Simulation summary

According to r2SCAN, TiWCoAl6 in P2 has a mean distance d_avg of the 14 nearest atoms from the Ti site of 2.883 angstrom.